monoclinic zirconium(IV) oxide, Nb<sub>Zr</sub>-Ge<sub>Zr</sub> associate, charge -2, spin 1/2, about C1 symmetry, nucleus: Nb with 7 O at 2.00 to 2.28 Å, part of the defect and with the most spin
functional: DD-PBE0 on HSE06 geometries
remark: transition-metal guests' couplings missed their lab check; much of the isotropic part may be the PAW potential's error; the PAW potential put a test molecule's isotropic part far off; the orbital term is left out, and may be large
isotropic ⁹³Nb hyperfine coupling a: -240 MHz